formula & case & functional & remark & length of the new Ru-O bond in the product [Å] \\
\hline
TiN(111) covered by a complete O layer continuing the N sublattice, with H on one third of the O atoms & reaction O-H* + Ru(EtCp)2 → O-Ru(EtCp)* + EtCpH (Ru(EtCp)2 = bis(ethylcyclopentadienyl)ruthenium), 0.93 nm² periodic slab model & r2SCAN+rVV10 & - & 2.21 \\
Cu$_2$O(100) model of the Cu native oxide, with 5.6 bridging OH sites per nm² & reaction O-H* + RuCpEt(CO)2 → O-RuEt(CO)2* + CpH (RuCpEt(CO)2 = dicarbonyl(cyclopentadienyl)(ethyl)ruthenium), 1.43 nm² periodic slab model & r2SCAN+rVV10 & - & 1.94 \\
a-SiO$_2$ (4.1 OH/nm²) & reaction RuCpEt(CO)2 → Ru(C5H5)Et(CO)* + CO (RuCpEt(CO)2 = dicarbonyl(cyclopentadienyl)(ethyl)ruthenium), 1.45 nm² periodic slab model & r2SCAN+rVV10 & one patch of a glass that a learned potential made; the slab has a lower form & 2.29 \\
a-Ta$_2$O$_5$ (4.7 OH/nm²) & reaction O-H* + Ru(EtCp)(NC4H4) → O-Ru(EtCp)* + pyrrole (Ru(EtCp)(NC4H4) = (ethylcyclopentadienyl)(pyrrolyl)ruthenium), 1.27 nm² periodic slab model & r2SCAN+rVV10 & one patch of a glass that a learned potential made; the slab has a lower form & 2.17 \\